First-principles data

Ba4O6Pd (space group R-3c, #167) by r²SCAN -> first-neighbor distance r(Pd–O) 2.08 Å, first-neighbor distance r(Ba–O) 2.61 Å
AgNiO6Pd2 (space group C2/m, #12) by r²SCAN+U -> first-neighbor distance r(Ni–O) 1.91 Å, first-neighbor distance r(Pd–O) 1.99 Å, first-neighbor distance r(Ag–O) 2.39 Å
CsNb(PO4)2 (space group C2/m) by r²SCAN -> first-neighbor distance r(P–O) 1.48 Å, first-neighbor distance r(Nb–O) 1.94 Å, first-neighbor distance r(Cs–O) 3.17 Å
BCsO8P2Zn (space group P-1, #2) by r²SCAN -> first-neighbor distance r(B–O) 1.46 Å, first-neighbor distance r(P–O) 1.51 Å, first-neighbor distance r(Zn–O) 1.92 Å, first-neighbor distance r(Cs–O) 3.13 Å
Ba4Zr3S10 (space group I4/mmm) by r²SCAN+rVV10 -> first-neighbor distance r(Zr–S) 2.50 Å, first-neighbor distance r(Ba–S) 3.09 Å
AlF5Tl2 (space group Cmcm, #63) by r²SCAN -> first-neighbor distance r(Al–F) 1.79 Å, first-neighbor distance r(Tl–F) 2.90 Å
lithium iron phosphate hydroxide (LiFe(PO4)(OH)) (space group P-1, #2) by r²SCAN+U -> first-neighbor distance r(H–O) 0.98 Å, first-neighbor distance r(P–O) 1.53 Å, first-neighbor distance r(Fe–O) 1.96 Å, first-neighbor distance r(Li–O) 1.98 Å
gadolinium metaborate (GdB3O6) (space group C2/c, #15) by r²SCAN -> first-neighbor distance r(B–O) 1.33 Å, first-neighbor distance r(Gd–O) 2.32 Å